DFT results

Task: estimate the GLLB-SC result for a sheet of WSeTe (+2% uniaxial strain in its plane, at right angles to a shortest lattice vector).
Answer: CBM effective mass 0.31 m₀

Task: estimate the WC result for Ga$_2$Sc$_2$YN$_5$ (R-3m).
Answer: CBM effective mass 0.40 m₀